* regular O site near the HfO$_{2}$/Si(001) interface, 0.3 Å into the amorphous HfO2 from interface 1, the upper (001) face of Si against HfO2, total charge +1, reaction: H in a bond of the channel → H on the interface's O: r²SCAN (remark: one path at one site in one model; not checked against measurements) ΔE$_{rxn}$ 0.71 eV
* near-interfacial V_O in an amorphous ZrO$_{2}$/Al$_{2}$O$_{3}$ bilayer, both layers amorphous, 0.6 Å into the amorphous ZrO2 from interface 1, total charge 0, reaction: the O vacancy + H2 → 2 H on its cations: r2SCAN+rVV10 (remark: one path at one site in one model; the H2 is bound to the site; an end point may not be fully relaxed; the start is hardly a minimum; not checked against measurements) ΔE$_{rxn}$ -1.10 eV
* an O vacancy near the interface of amorphous Al2O3 on SnO(001), 2.7 Å into the SnO from interface 1, total charge +2, reaction: H in the O vacancy + H on a nearby anion → the vacancy + H2: HSE06+D3(BJ) (remark: one path at one site in one model; not checked against measurements) ΔE$_{rxn}$ 1.16 eV
* an O vacancy near the interface of SiO2 on the polar faces of 4H-SiC, 5.2 Å into the amorphous SiO2 from interface 1, the Si face, (0001), of 4H-SiC against SiO2, total charge 0, reaction: Si-Si + NH3 → Si-NH2 + H-Si: RPBE (remark: one path at one site in one model; an end point may not be fully relaxed; the path dips below its start; the reactants have a lower arrangement; not checked against measurements) ΔE$_{rxn}$ -0.93 eV